Calculated properties

Q: What does GGA-PBE give for the neutral $\mathrm{V_{Ni}}$ defect in CoNi$_{2}$Al$_{3}$ (P-3m1, no. 164) (periodic cell with 36 atoms)?
A: The density of states within about 0.4 eV of the Fermi level is 0.559 states/eV per atom.